- La6Ni6P17 (space group #217): r2SCAN reflectivity for light of wavelength 450 nm 44 %, reflectivity for light of wavelength 550 nm 50 %, reflectivity for light of wavelength 633 nm 46 %, reflectivity for light of wavelength 650 nm 45 %
- LaMg2Au4Al (space group R-3m): r2SCAN reflectivity for light of wavelength 450 nm 70 %, reflectivity for light of wavelength 550 nm 62 %, reflectivity for light of wavelength 633 nm 65 %, reflectivity for light of wavelength 650 nm 65 %
- Ca2PdSn8 (space group #123): r2SCAN reflectivity for light of wavelength 450 nm 72 %, reflectivity for light of wavelength 550 nm 78 %, reflectivity for light of wavelength 633 nm 78 %, reflectivity for light of wavelength 650 nm 78 %
- La4Si2Sb (space group #122): r2SCAN reflectivity for light of wavelength 450 nm 44 %, reflectivity for light of wavelength 550 nm 41 %, reflectivity for light of wavelength 633 nm 41 %, reflectivity for light of wavelength 650 nm 41 %
- Hf4Ni2AsP (space group #6): r2SCAN reflectivity for light of wavelength 450 nm 40 %, reflectivity for light of wavelength 550 nm 42 %, reflectivity for light of wavelength 633 nm 46 %, reflectivity for light of wavelength 650 nm 46 %
- Ca2Ni3CuSi4 (space group #115): r2SCAN reflectivity for light of wavelength 450 nm 46 %, reflectivity for light of wavelength 550 nm 55 %, reflectivity for light of wavelength 633 nm 60 %, reflectivity for light of wavelength 650 nm 60 %
- LaPd2In5 (space group #71): r2SCAN reflectivity for light of wavelength 450 nm 59 %, reflectivity for light of wavelength 550 nm 62 %, reflectivity for light of wavelength 633 nm 63 %, reflectivity for light of wavelength 650 nm 63 %
- WRh2Pt (space group I4/mmm): r2SCAN reflectivity for light of wavelength 450 nm 65 %, reflectivity for light of wavelength 550 nm 64 %, reflectivity for light of wavelength 633 nm 61 %, reflectivity for light of wavelength 650 nm 60 %
- Y2Ir3Cu (space group R-3m): r2SCAN reflectivity for light of wavelength 450 nm 60 %, reflectivity for light of wavelength 550 nm 54 %, reflectivity for light of wavelength 633 nm 56 %, reflectivity for light of wavelength 650 nm 57 %
- Ca2Pd3Sn (space group #166): r2SCAN reflectivity for light of wavelength 450 nm 51 %, reflectivity for light of wavelength 550 nm 65 %, reflectivity for light of wavelength 633 nm 68 %, reflectivity for light of wavelength 650 nm 68 %
- CrFe3 (space group Pm-3n): r2SCAN reflectivity for light of wavelength 450 nm 53 %, reflectivity for light of wavelength 550 nm 60 %, reflectivity for light of wavelength 633 nm 63 %, reflectivity for light of wavelength 650 nm 64 %
- Ta6NiGa2 (space group #189): r2SCAN reflectivity for light of wavelength 450 nm 51 %, reflectivity for light of wavelength 550 nm 53 %, reflectivity for light of wavelength 633 nm 55 %, reflectivity for light of wavelength 650 nm 55 %
- Ca2Os2I (space group #194): r2SCAN+rVV10 reflectivity for light of wavelength 450 nm 26 %, reflectivity for light of wavelength 550 nm 28 %, reflectivity for light of wavelength 633 nm 29 %, reflectivity for light of wavelength 650 nm 31 %
- NiRuCuSi (space group #216): r2SCAN reflectivity for light of wavelength 450 nm 44 %, reflectivity for light of wavelength 550 nm 49 %, reflectivity for light of wavelength 633 nm 57 %, reflectivity for light of wavelength 650 nm 58 %
- La2Pd3InSi4 (space group #115): r2SCAN reflectivity for light of wavelength 450 nm 48 %, reflectivity for light of wavelength 550 nm 49 %, reflectivity for light of wavelength 633 nm 46 %, reflectivity for light of wavelength 650 nm 46 %
- ZrNbBi (space group I4/mmm): r2SCAN reflectivity for light of wavelength 450 nm 47 %, reflectivity for light of wavelength 550 nm 49 %, reflectivity for light of wavelength 633 nm 53 %, reflectivity for light of wavelength 650 nm 54 %
- LuRh3C (space group #221): r2SCAN reflectivity for light of wavelength 450 nm 52 %, reflectivity for light of wavelength 550 nm 56 %, reflectivity for light of wavelength 633 nm 50 %, reflectivity for light of wavelength 650 nm 49 %
- Nd2Bi (space group #139): r2SCAN+rVV10 reflectivity for light of wavelength 450 nm 42 %, reflectivity for light of wavelength 550 nm 43 %, reflectivity for light of wavelength 633 nm 39 %, reflectivity for light of wavelength 650 nm 39 %
- Ca2Rh4Ga3Ge (space group #115): r2SCAN reflectivity for light of wavelength 450 nm 57 %, reflectivity for light of wavelength 550 nm 60 %, reflectivity for light of wavelength 633 nm 59 %, reflectivity for light of wavelength 650 nm 59 %
- Zr2RuGe2 (space group C2/m): r2SCAN reflectivity for light of wavelength 450 nm 48 %, reflectivity for light of wavelength 550 nm 49 %, reflectivity for light of wavelength 633 nm 51 %, reflectivity for light of wavelength 650 nm 50 %
- Fe2CrGa (space group #216): r2SCAN reflectivity for light of wavelength 450 nm 54 %, reflectivity for light of wavelength 550 nm 53 %, reflectivity for light of wavelength 633 nm 56 %, reflectivity for light of wavelength 650 nm 59 %
- MgZr (space group P-3m1): r2SCAN reflectivity for light of wavelength 450 nm 62 %, reflectivity for light of wavelength 550 nm 60 %, reflectivity for light of wavelength 633 nm 67 %, reflectivity for light of wavelength 650 nm 66 %
- Fe4Pd4Pt (space group #139): r2SCAN reflectivity for light of wavelength 450 nm 63 %, reflectivity for light of wavelength 550 nm 64 %, reflectivity for light of wavelength 633 nm 63 %, reflectivity for light of wavelength 650 nm 62 %
- Sr2LaCu9 (space group R-3m): r2SCAN reflectivity for light of wavelength 450 nm 52 %, reflectivity for light of wavelength 550 nm 58 %, reflectivity for light of wavelength 633 nm 61 %, reflectivity for light of wavelength 650 nm 62 %